DFT results

[LAK on r2SCAN geometries] amorphous InGaZnO4 (a-InGaZnO4), Zn atom (with a share of the trapped electrons; neighbours O at 1.94, 2.02 and 2.11 Å; nearest metal Ga at 2.58 Å; 1.56 Å from the defect) at an O vacancy holding one H (charge -1; as H on metal; the missing O was bonded to 1 In and 2 Ga; nearest metals Ga at 1.5 Å, Zn at 1.6 Å, Zn at 2.3 Å, Ga at 2.5 Å and Ga at 3.0 Å) (remark: such values missed their lab check; a learned potential made the glass; metals trap two of the electrons, and in HSE06 such forms are almost never as stable as charge +1): quadrupole coupling C_Q of ⁶⁷Zn = -15.9 MHz, field-gradient asymmetry η = 0.82